First-principles data

Mg3CdTe4 (P-43m), Li on Cd's site, an ordered alloy / r²SCAN+rVV10 / Bader charge of the Li atom (defect charge -1) 0.88 e
amorphous HfO2 on amorphous InGaZn4O7, O vacancy with added 2 H (charge +4; 2.0 Å into the amorphous InGaZn4O7 from the interface; nearest its centre are H at 0.8 Å, O at 1.3 Å and O at 1.5 Å) in a stack / PBEsol on HSE06 geometries (remark: atoms' shifts narrowly missed their lab check; one small model of the interface; includes a wider rearrangement of the stack; the passivant doesn't stay bonded at the defect) / initial-state O 1s binding-energy shift caused by the defect (one atom 3.0 Å from the defect's centre) 0.42 eV / initial-state O 1s binding-energy shift caused by the defect (one atom 3.1 Å from the defect's centre) 0.54 eV / initial-state In 3d binding-energy shift caused by the defect (one atom 3.6 Å from the defect's centre) 0.50 eV / initial-state Ga 2p binding-energy shift caused by the defect (one atom 3.8 Å from the defect's centre) 1.00 eV / initial-state O 1s binding-energy shift caused by the defect (one atom 4.2 Å from the defect's centre) 1.27 eV / initial-state Zn 2p binding-energy shift caused by the defect (one atom 4.4 Å from the defect's centre) 0.57 eV
SiH3SiHSiH3 adsorbed on Si-terminated IrSi(011) (axes b < a < c) precovered with 8.9 Cl per nm², 1.57 nm² cell / optB88-vdW//rev-vdW-DF2 (remark: the same calculation in rev-vdW-DF2 missed its lab check on clean surfaces; the layer rearranges into a higher form than its reference, and a lower one may exist) / formation energy (against SiH4(g) and H2(g)) -0.35 eV
zinc-doped TiO<sub>2</sub> in the rutile phase (1 Zn replacing Ti, 1 Zn interstitial, 16-f.u. cell), lowest-energy ordering found, stress-free Cm structure, ideal rutile setting with a ≤ b, clamped single-domain response at 0 K / LDA (remark: the same calculation in r2SCAN+rVV10 missed its lab check; the rutile cell can't hold a distortion that may lower it; undoped rutile TiO2 comes out much too soft) / lowest principal static permittivity 85.5 / middle principal static permittivity 112 / highest principal static permittivity 151
AlN, nearest-neighbor V<sub>Al</sub>–Mg<sub>Al</sub> pair, N↑ − N↓ equivalent to 2 μB at q = 0 and 3 μB at q = -1 / DD-r²SCAN (remark: the spin is unsure; may be a broken-symmetry spin state; such values missed their lab check) / vertical emission energy if radiative (electron capture at charge 0) 3.96 eV / vertical photoionization energy (electron release from charge -1) 5.23 eV / vertical emission energy if radiative (hole capture at charge -1) 1.42 eV / vertical photoionization energy (hole release from charge 0) 2.69 eV
aqueous conversion of [MoO(HPO4)(H2O)4] (distorted octahedral, singlet, ligand bound by 1 phosphoryl O, protonated at phosphoryl O) to [Mo(HPO4)(OH)2(H2O)3] (octahedral, triplet, ligand bound by 1 phosphoryl O, protonated at phosphoryl O), balanced by liquid water; ligand, in any protonation state: phosphate / r²SCAN-D4/SMD//B3LYP-D4 with no outer waters (remark: not checked against measurements) / standard Gibbs energy change at 25 °C -37.3 kJ/mol
gaseous NiMe2(tmeda)⁺, cation of: dimethyl(tetramethylethylenediamine)nickel / ωB97M-V//ωB97X-D3(BJ) / ground-state spin multiplicity 2
Zr on Si's site near the interface of Hf0.5Zr0.5O2/SiO2 on Si(001), 2.5 Å into the amorphous SiO2 from interface 4, the lower (001) face of Si against SiO2, at a site bonded to 4 O, Fermi level at the VBM of Si, against hcp Zr and Si / HISS (remark: one site in one model; a hybrid's energy for a metal is a doubtful reference; not checked against measurements) / formation energy (charge 0) -1.23 eV